Simulation summary

Formula & Space group & System & Functional & Remark & Result \\
\hline
polar orthorhombic hafnium oxide & Pca2$_{1}$, no. 29 & $\mathrm{Ta_{Hf}}$, total spin moment of 0 μB in the -3 charge state and 1 μB in the -4 charge state & HISS + one-dimensional multiphonon theory with HSE06 coupling & the repulsion is overstated; such values missed their lab check badly, and real capture can be far faster & direct multiphonon electron capture cross-section at 300 K, charge state -3 6.8e-20 cm² \\
4H-silicon carbide & P6$_{3}$mc, no. 186 & ($\mathrm{H_{i}}$–$\mathrm{N_{C}}$) defect complex, quasi-cubic C site, spin moment 1 μB in charge state +1 and 0 μB in charge state 0 & HISS + one-dimensional multiphonon theory with HSE06 coupling & one charge is never the lowest (negative U); such values missed their lab check badly, and real capture can be far faster & σ$_{p}$ (direct multiphonon, 300 K, q = 0) 5.5e-15 cm² \\
monoclinic gallium oxide & - & ($\mathrm{H_{i}}$–$\mathrm{V_{O}}$) defect complex, O site with Ga coordination number 3 and average bond distance 1.91 Å, supercell moment 1 μB for charge +2, 0 μB for charge +1, metastable atomic arrangement for charge +1 & HISS + one-dimensional multiphonon theory with HSE06 coupling & one charge is never the lowest (negative U); the pair isn't bound at some charges; near or past the s-wave limit, so it only shows fast capture; such values missed their lab check badly, and real capture can be far faster & direct multiphonon electron capture cross-section at 300 K, charge state +2 4.3e-15 cm² \\
InGaZnO4 & P2/m & vacancy of O, with its cations ordered, on the O site with 3 In + 1 Zn neighbours at a mean 2.12 Å, net spin 1 μB at charge +1 and 0 μB at charge 0, in a metastable form at charge 0 & r2SCAN + one-dimensional multiphonon theory with HSE06 coupling & one charge is never the lowest (negative U); one vibration describes it poorly; from an extrapolated curve; depends on where the coupling is taken; such values missed their lab check badly, and real capture can be far faster & σ$_{p}$ (direct multiphonon, 300 K, q = 0) 1.5e-18 cm² \\
diamond cubic Si & Fd-3m & interstitial W, net spin 1 μB at charge +1 and 0 μB at charge 0 & r2SCAN + one-dimensional multiphonon theory with HSE06 coupling & the carrier changes its orbital on the way; from an extrapolated curve; other routes probably dominate; such values missed their lab check badly, and real capture can be far faster & σ$_{p}$ (direct multiphonon, 300 K, q = 0) 2.6e-15 cm² \\
wurtzite gallium nitride & P6$_{3}$mc, no. 186 & ($\mathrm{V_{N}}$–$\mathrm{Si_{Ga}}$) defect complex, total magnetic moment 1 μB for q = +3 and 0 μB for q = +2, metastable configuration at q = +3 & HISS + one-dimensional multiphonon theory with HSE06 coupling & one charge is never the lowest (negative U); the pair isn't bound at some charges; the repulsion is overstated; depends on where the coupling is taken; such values missed their lab check badly, and real capture can be far faster & σ$_{p}$ (direct multiphonon, 300 K, q = +2) 1.8e-21 cm² \\
beta-silicon nitride & P6$_{3}$/m, no. 176 & $\mathrm{S_{N}}$, N site with Si coordination number 3 and average bond distance 1.74 Å, supercell moment 1 μB for charge -2, 0 μB for charge -3, metastable atomic arrangement for charge -3 & r2SCAN + one-dimensional multiphonon theory with HSE06 coupling & it has rearranged away from the named sites; one charge is never the lowest (negative U); other routes probably dominate; the repulsion is overstated; such values missed their lab check badly, and real capture can be far faster & direct multiphonon electron capture cross-section at 300 K, charge state -2 1e-24 cm² \\
alpha-alumina & R$\bar{3}$c, no. 167 & $\mathrm{Ir_{Al}}$, total spin moment of 1 μB in the +1 charge state and 0 μB in the 0 charge state & r2SCAN + one-dimensional multiphonon theory with HSE06 coupling & such values missed their lab check badly, and real capture can be far faster & σ$_{p}$ (direct multiphonon, 300 K, q = 0) 2e-17 cm² \\
α-quartz silica & P3$_{2}$21, no. 154 & $\mathrm{Ag_{i}}$, total magnetic moment 1 μB for q = 0 and 0 μB for q = -1, metastable configuration at q = 0 & r2SCAN + one-dimensional multiphonon theory with HSE06 coupling & one charge is never the lowest (negative U); from an extrapolated curve; other routes probably dominate; such values missed their lab check badly, and real capture can be far faster & σ$_{p}$ (direct multiphonon, 300 K, q = -1) 1.1e-21 cm² \\
cubic gallium phosphide & - & ($\mathrm{Zn_{Ga}}$–$\mathrm{O_{P}}$) defect complex, total spin moment of 0 μB in the 0 charge state and 1 μB in the -1 charge state & r2SCAN + one-dimensional multiphonon theory with HSE06 coupling & one charge is never the lowest (negative U); one vibration describes it poorly; from an extrapolated curve; such values missed their lab check badly, and real capture can be far faster & direct multiphonon electron capture cross-section at 300 K, charge state 0 1.4e-14 cm² \\
bixbyite indium oxide & Ia$\bar{3}$, no. 206 & $\mathrm{Li_{In}}$, In site surrounded by 6 O atoms averaging 2.19 Å away, m$_{tot}$(q = -1) = 1 μB, m$_{tot}$(q = -2) = 0 μB & HISS + one-dimensional multiphonon theory with HSE06 coupling & one charge is never the lowest (negative U); the host also self-traps holes; from an extrapolated curve; near or past the s-wave limit, so it only shows fast capture; such values missed their lab check badly, and real capture can be far faster & σ$_{p}$ (direct multiphonon, 300 K, q = -2) 3.9e-14 cm² \\